freestanding Hf0.5Zr0.5O2 membrane with (101) faces and 8 cation layers, derived from the polar oIII polymorph (Pca2_1), c as the polar axis, Hf and Zr alternating plane by plane, each face of the 37 Å² slab cell carrying 3 × (NH instead of O) | HSE06 on r2SCAN+rVV10 geometries (remark: not checked against measurements; includes the effect of the field from its faces' net charge; the bare film is only metastable; it may have no barrier to the lower form; only metastable) | reaction energy relative to the bare film per O replaced by NH, with NH3 consumed and H2O released (negative if favorable) 0.864 eV
a free-standing (110) film of 6 cation layers cut from tetragonal (P42/nmc) ZrO2, indexed on a 3.6 × 3.6 × 5.2 Å cell, with 2 H2O taken up on each face per 26 Å² cell | one-shot HSE06 on r2SCAN+rVV10 orbitals and geometries (remark: the same calculation in r2SCAN+rVV10 missed its lab check; the bare film is only metastable) | E_ads per H2O on the clean slab (negative if exothermic) -1.566 eV